Computed values

r2SCAN+rVV10 gives one N2 molecule on free-standing monolayer h-BN with a triangular 16-atom hole (ten B and six N) whose 12 rim atoms are replaced by O (the relaxed defect's two sides differ, and one is called the upper, in its physisorption well on the way in from above) a height of its centre of mass above the sheet's mid-plane of -0.01 Å, an in-plane distance from the molecule's centre of mass to the defect centre of 0.57 angstrom, an acute inclination of the molecular axis to the sheet normal of 0 degrees, a net Bader charge on the molecule of 0.00 e, a min. r(N_mol···O_sheet) of 3.52 angstrom and a molecular N-N bond length of 1.098 angstrom.